DFT results

Q: What does r2SCAN+D3(BJ) give for ordered Zr0.5Ti0.5Se2 (P2/m)?
A: The ΔE_mix vs. P-3m1 TiSe2 and P-3m1 ZrSe2 is 20.69 meV/atom.

Q: What does OFR2 give for ordered Zr0.25Ti0.75Se2 (P-3m1) (remark: doubtful: it includes the strain energy of another functional's geometry)?
A: The ΔE_mix vs. P-3m1 TiSe2 and P-3m1 ZrSe2 is 15.42 meV/atom.